Calculated properties

At the PBEsol level, Pd3Sn (space group No. 194) shows a density of electronic states g(E) within roughly 0.2 eV on either side of the Fermi level of 0.340 states/eV per atom.
At the LDA level, YScTe4 (space group C2) shows a theoretical E_gap of 0.0 eV.